PBEsol with a finer k-mesh on r²SCAN+rVV10 geometries gives a shorted capacitor of polar (Pca21) Hf0.5Zr0.5O2 (001) on Ti-ended TiN(111) and under W(110) (8 cation planes thick, ordered alloy, rock-salt TiN and bcc W strained to fit the film, abrupt single-domain model, polarization counted from cubic fluorite, polarized away from the top interface) (remark: the same calculation in HSE06 missed its lab check; the film became distorted at an interface) an electron injection barrier at the electrode from which the polarization points away of 1.15 eV, an n-type SBH (polarization into the interface) of 0.39 eV, a φ_Bp at the interface where P points from the electrode into the film of 2.85 eV and a p-type SBH (polarization into the interface) of 3.61 eV. r²SCAN+rVV10 predicts that the reaction O-H* + Hf(NMe2)4 → O-Hf(NMe2)3* + HNMe2 (first ligand exchange) on hydroxylated (001) surface of monoclinic HfO2, bearing 7.6 bridging OH groups per square nanometre (1.06 nm² cell) (remark: crowded by its periodic images) has a TS distance between the H and N atoms that become bonded of 1.50 Å, a TS distance between the Hf and O atoms that become bonded of 2.17 Å, a d(O–H) at the TS (bond cleaved) of 1.08 Å, a d(Hf–N) at the TS (bond cleaved) of 2.16 Å and a lower bound on the TS imaginary frequency of 53 1/cm. DFT (PBEsol) gives randomly distributed substitutional C on N sites in N1 W2 (I41/amd, #141) (3.1 per 100 lattice sites, or 9% of the N sites) a typical C–C NN distance of 4.82 Å, a typical interatomic distance from carbon to the closest nitrogen atom of 2.89 Å, a typical interatomic distance from carbon to the closest tungsten atom of 2.09 Å, a typical N–N NN distance of 2.86 Å, a typical interatomic distance from nitrogen to the closest tungsten atom of 2.10 Å and a typical W–W NN distance of 2.73 Å. ωB97M-V/SMD//B3LYP-D4 with no outer waters gives the uncharged aqueous species [Hf(SO4)(OH)2(H2O)3] (distorted octahedral, singlet, ligand bound by 1 sulfuryl O; ligand, in any protonation state: sulfate) an IAO partial charge of Hf of 1.76 e, a total IAO charge on coordinated SO4 of -1.45 e, a ⟨q_IAO⟩ of the OH ligands of -0.42 e, an average IAO charge per water ligand of 0.18 e and an IAO charge on the most positive H of 0.454 e. transition-state theory on HSE06-D3(BJ)//r²SCAN+rVV10 gives the etch step (*Si)GeHCl2 → *SiH + GeCl2(g) (GeCl2 leaving) on Si(111), with one H on each top Si atom (1.15 nm² cell) (remark: r2SCAN+rVV10 missed its lab check on barriers) a base-10 logarithm of the rate constant k (s⁻¹) for crossing the activation barrier at 25 °C of -14.9, a base-10 logarithm of the rate constant k (s⁻¹) for crossing the activation barrier at 250 °C of -3.0 and a base-10 logarithm of the rate constant k (s⁻¹) for crossing the activation barrier at 600 °C of 3.3. r²SCAN+rVV10 gives one CO molecule in amorphous SiO2 of ordinary density, built by bond switching (at one cell's lowest site, centred 3.26 Å from the nearest atom of the undisturbed glass, closest contact C to O 3.13 Å) (remark: not checked against measurements; the glass is a bond-switching model) a solution energy E_sol (gas-phase reference, negative = bound) of -0.33 eV and a zero-point vibrational energy (ZPVE) correction to the solution energy of 0.03 eV. a collision-limit estimate on ωB97M(2)//PBE0-D3(BJ) predicts that the gas-phase reaction GaMe2(CF3) → GaMe(CF3) + Me (remark: not checked against measurements) has a log10 of the upper limit to the high-pressure-limit rate constant (s⁻¹) at 200 °C of -18.6, a log10 of the upper limit to the high-pressure-limit rate constant (s⁻¹) at 300 °C of -12.3 and a log10 of the upper limit to the high-pressure-limit rate constant (s⁻¹) at 400 °C of -7.8. DFT (r2SCAN) gives hcp Ru(0001) with one adsorbed F atom per cell (101 Å² surface cell) a d(Ru–F), mean over bonds between added atoms and substrate of 2.25 Å.